Calculated properties

Q: What does transition-state theory on optB88-vdW//r2SCAN+rVV10 (no better than guessing on published processes) give for the initial uptake of (cyclopentadienyl)tris(dimethylamido)hafnium after the inhibitor butyl(dimethylamino)dimethylsilane (100 Pa; a full layer wherever it stays) on clean (111) surface of copper in comparison with amorphous SiO2 bearing 4.1 OH per square nanometer (precursor pressure of 10 Pa) (remark: r2SCAN+rVV10 missed its lab check on sticking probabilities; first steps on ideal surfaces, not a film's selectivity; one patch of a glass that a learned potential made; the slab has a lower form; this approach missed its lab check on selectivity; uptake on Cu(111) is rough; uptake on SiO2 is rough)?
A: The log10 of the uptake rate on Cu(111) over that on SiO2 (150 °C) is 8.0, the log10 of the uptake rate on Cu(111) over that on SiO2 (250 °C) is 7.4 and the log10 of the uptake rate on Cu(111) over that on SiO2 (350 °C) is 6.5.